* a 4-layer stack of BN in Ab Bc Ab Bc stacking, sites lettered from the bottom, anions in capitals, doped by two symmetric gates, carriers at 300 K, atoms held fixed: r²SCAN+rVV10 (remark: not checked against measurements; rough if the carriers fill a light pocket) electron chemical potential referenced to the valence band maximum (VBM) at a hole density p2D = 3×10¹³ cm⁻² 1 meV, electron chemical potential referenced to the valence band maximum (VBM) at a hole density p2D = 1×10¹³ cm⁻² 36 meV, electron chemical potential referenced to the valence band maximum (VBM) at a hole density p2D = 0.3×10¹³ cm⁻² 67 meV